First-principles data

Crystal & Space group & Method & Remark & Result \\
\hline
NaTlSe3 & Cm, no. 8 & r2SCAN & doubtful: it relaxed to a cell whose proportions differ from the given one's by over 8% & orientationally averaged electronic relative permittivity εr,∞ 8.481; n∞ (orientational average) 2.912 \\
LaYV2O8 & I-4m2 & HLE17 & doubtful & mh* (harmonic average over directions) 4.911 m₀ \\